CsCl-type YCu | DFT-PBE | density of states within about 0.2 eV of the Fermi energy 0.597 states/eV per atom | Fermi velocity averaged over the Fermi surface 5.736 10⁵ m/s
Al1 As2 Cu1 P2 (No. 5), (001) biaxial strain, ε = -0.5% | rev-vdW-DF2 | calculated min. direct gap 1.244 eV
germanium carbide (No. 156) | HSEsol | calculated band gap Eg 2.85 eV
BaCu (P63/mmc) | PBE+SOC | V/N 36.1 Å3/atom
Cl6 Ge1 K2 Sn1 (No. 6) | DFT (LDA) | formation energy per atom -1.50 eV/atom
Ag5 Sn2 Zr1 (No. 25) | DFT-r2SCAN | formation energy per atom -0.02 eV/atom
MnPt3O8 (C2/m), -0.75% biaxial strain in the (001) plane | DFT-PBE | V/N 10.6 Å3/atom
B1 Er1 Ni4 (No. 191) | DFT-PBE | V/N 12.2 Å3/atom